Calculated properties

Calculations on the band of the Ga-O stretch of OH bonded to Ga (5 modes per cell) at the reacting site before the step O-H* + MoO2Cl2 → O-MoO2Cl* + HCl on GaAs(110), with one OH on each top Ga and one H on each top As (1.4 nm² cell) with rev-vdW-DF2 (remark: not checked against measurements) yield an infrared intensity (per cell, field normal to the surface) of 75 km/mol.

With DD-r2SCAN, we obtain for P on O's site in wurtzite ZnO (space group P63mc) (net spin 1 μB at charge +4 and 0 μB at charge +3) (remark: it has rearranged away from the named sites; one charge is never the lowest (negative U); the same atoms are lower as another defect; an unsure charge correction) a mass-weighted displacement ΔQ between the charge states (+4/+3) of 9.83 amu^½ Å and a largest displacement of an atom between the charge states (+4/+3) of 1.04 Å.

With r2SCAN, we obtain for dissolved Si in ScAl (space group #221) (rich limits set by the pure elements or spontaneous vacancies, ignoring other compounds) (remark: this method missed its lab check; may not be converged with the cell's size; this route is in doubt) an equilibrium activation energy of diffusion by Sc vacancies, from its most stable site (Sc-rich) of 4.63 eV and an equilibrium activation energy of diffusion by Sc vacancies, from its most stable site (Al-rich) of 1.68 eV.

Calculations on the band of the antisymmetric Hf-Cl stretch of Cl bonded to Hf (one mode per cell) at the reacting site after the step O-H* + O-HfCl3* → (O)2HfCl2* + HCl (earlier: HfCl4 binds at O-H and loses Cl as HCl) on Si(100)-(2×1) surface made up of H–Si–Si–OH dimers with all OH groups on one side of the row (1.2 nm² cell) with PBEsol (remark: the product may have lower forms) yield a mean length of the stretching bonds of 2.326 Å.